Computed values

compound & space group & method & bulk modulus B [GPa] \\
\hline
Pt$_{3}$IrZr$_{2}$Si$_{4}$ & P$\bar{4}$m2, #115 & r2SCAN meta-GGA & 205 \\
BaCo(SeO3)2 & Pnma & r²SCAN+U & 56 \\